Computed values

compound; symmetry; method; remark; ratio of bulk to shear moduli (K/G); longitudinal sound velocity [km s⁻¹]; S-wave velocity VS [km s⁻¹]; mean sound velocity vm [km s⁻¹]; TD [K]; κ_min [W m⁻¹ K⁻¹]
C20H22N4O6; P-1; r2SCAN+rVV10; -; 3.21; 3.60; 1.69; 1.90; 272; 0.90
Sr3Co2O4Cl2; I4/mmm; r2SCAN+U; -; 1.69; 5.23; 3.01; 3.34; 392; 0.97
ordered ZrAs0.5P0.5; R3m; r²SCAN; metallic, and in good metals electrons carry most of the heat; 1.66; 6.27; 3.63; 4.03; 445; 1.0
C2H6MnO6S; Fddd; r2SCAN+U+rVV10; -; 2.14; 5.07; 2.72; 3.03; 434; 1.4
CuCd2InSe4; Cm; r2SCAN+rVV10; -; 3.26; 3.73; 1.74; 1.96; 196; 0.45
Na2H4TeO6; C2/c; r2SCAN+rVV10; -; 1.73; 4.75; 2.71; 3.01; 416; 1.2
Ir4Al; I4/m; r²SCAN; metallic, and in good metals electrons carry most of the heat; 2.03; 5.23; 2.86; 3.19; 393; 1.0
LaAuAl2; Cmcm; r²SCAN; metallic, and in good metals electrons carry most of the heat; 1.93; 4.44; 2.46; 2.74; 295; 0.68